Ni2Mn3Fe(PO4)6 [P1] was studied in r²SCAN+U, where its P 3p orbital occupancy per atom equals 1.0, its centroid of the occupied P 3p PDOS (E_VBM = 0) equals -6.11 eV, its O 2p orbital occupancy per atom equals 5.1 and its centroid of the occupied O 2p PDOS (E_VBM = 0) equals -3.93 eV.
Hf4ZnGa11 [P4mm] was studied in r2SCAN, where its Hf 5d orbital occupancy per atom equals 3.4, its hafnium 5d band centre (filled states only, Fermi level at zero) equals -2.73 eV, its Zn 3d orbital occupancy per atom equals 9.9, its zinc 3d band centre (filled states only, Fermi level at zero) equals -7.66 eV, its Ga 4s orbital occupancy per atom equals 1.0 and its gallium 4s band centre (filled states only, Fermi level at zero) equals -6.74 eV.
Within r2SCAN, trigonal U2AsON [P3m1] is found to have an As 4p orbital occupancy per atom of 3.5, an arsenic 4p band centre (filled states only, Fermi level at zero) of -2.33 eV, an O 2p orbital occupancy per atom of 4.6, an oxygen 2p band centre (filled states only, Fermi level at zero) of -5.82 eV, a N 2p orbital occupancy per atom of 3.7 and a nitrogen 2p band centre (filled states only, Fermi level at zero) of -3.77 eV.
tetragonal Sr2FeO3Br [P4/nmm] was studied in r²SCAN+U+rVV10, where its Fe 3d orbital occupancy per atom equals 5.7, its centroid of the occupied Fe 3d PDOS (E_VBM = 0) equals -5.24 eV, its O 2p orbital occupancy per atom equals 5.3, its centroid of the occupied O 2p PDOS (E_VBM = 0) equals -2.13 eV, its Br 4p orbital occupancy per atom equals 5.7 and its centroid of the occupied Br 4p PDOS (E_VBM = 0) equals -2.14 eV.